DFT results

At the PET-OMat-S (machine-learned potential) level, ZnRbBr3 in P63/mmc, No. 194 shows a formation energy of -1.34 eV per atom.

At the GGA-PBEsol level, ordered In0.5Al0.5Sb in P3m1, No. 156 shows a lattice constant a of 4.470 Å and a lattice constant c of 7.363 Å.

At the PBE0@PBE level, the (11-20) surface of CaGaGeH in P3m1 (10.4 Å film) shows a computed smallest direct gap of 1.773 eV.

According to GGA-PBEsol, the (11-20) face of AlGa2P2Sb in P3m1, No. 156 (4.0 Å slab) has an electron affinity of 3.73 eV.

At the MACE-MPA-0 (machine-learned potential) level, Ni2Ru2CoSi10 in Imm2, No. 44 shows an elastic Debye temperature of 329.0 K.

According to GGA-PBE, Ni2Ge in Pnma has a lattice constant a of 5.159 Å, a lattice constant b of 3.839 Å, a lattice constant c of 7.274 Å, a density of 8.762 g/cm³, a mean distance to the nearest neighbour of 2.393 Å and a shortest distance between two atoms of 2.375 Å.

According to PET-OMat-S+D3(BJ) (machine-learned potential), TiSiC2 in P-4m2, No. 115 has a volume of 11.7 Å³ per atom.

According to r²SCAN, ZrSiC2 in R3m, No. 160 has a hole mass (harmonic mean over directions) of 0.819 m_e.

At the revPBE+D3(BJ) level, the (11-20) face of Ge3C in P3m1, No. 156 (7.2 Å slab) (remark: doubtful: it includes the strain energy of another functional's geometry) shows a surface energy of 0.76 J/m².

At the PET-OMAD-S (machine-learned potential) level, Pt6Ta2Si in P-6 shows a volume of 15.4 Å³ per atom.

At the GGA-PBE level, the (010) surface of Al2InGa2P3As2 in Cm (6.0 Å film) shows a surface energy of 0.72 J/m².

According to GGA-PBE, a neutral Na-on-Nb antisite defect (site 2 of 2) in ordered Na0.5Li0.5NbO3 in R3, No. 146 (40-atom supercell, referenced to the pure elements) (remark: doubtful: it includes the strain energy of another functional's geometry) has a formation energy of 12.54 eV.